Computed values

HCOOH(ads) → CHOH(ads) + O(ads) on Mo(110) at an O precoverage of 6.2 nm⁻², 1.12 nm² of surface per periodic cell by harmonic transition-state theory on optB88-vdW//rev-vdW-DF2 (remark: the same calculation in rev-vdW-DF2 missed its lab check on clean surfaces' barriers; the layer rearranges into a higher form than its reference, and a lower one may exist; the barrier may be too high, as the path starts above the reactants' lowest state) -> log10 of the rate constant of the forward reaction in s⁻¹ at 200 °C 9.7, log10 of the rate constant of the forward reaction in s⁻¹ at 300 °C 10.3, log10 of the rate constant of the forward reaction in s⁻¹ at 400 °C 10.8
CHNH* → HCN* + H* on Ru(0001) by harmonic transition-state theory on optB88-vdW//rev-vdW-DF2 (remark: the same calculation in rev-vdW-DF2 missed its lab check on barriers) -> log10 of the rate constant of the forward reaction in s⁻¹ at 200 °C 1.4, log10 of the rate constant of the forward reaction in s⁻¹ at 300 °C 3.5, log10 of the rate constant of the forward reaction in s⁻¹ at 400 °C 5.0, lg(k_rev/s⁻¹) at 300 °C, site-normalised, unit coverages 2.1